Formula; Method; Remark; Result
gas-phase proton-transfer reaction TaBr2I3 + HI → TaBrI4 + HBr; CCSD(T)//ωB97X-D3(BJ); "the same calculation in ωB97M-V missed its lab check on activation energies; its basis overbinds saddles with such heavy atoms, so the barrier is probably too low"; activation enthalpy at 298 K (from separated reactants, singlet path) 19.1 kJ/mol
the gas-phase protolysis ReCl5 + HI → ReCl4I + HCl; ωB97M-V//ωB97X-D3(BJ) (ωB97X-V for some structures); "this method missed its lab check on activation energies; strong spin-orbit coupling is left out"; activation enthalpy at 298 K (from separated reactants, triplet path) 24.2 kJ/mol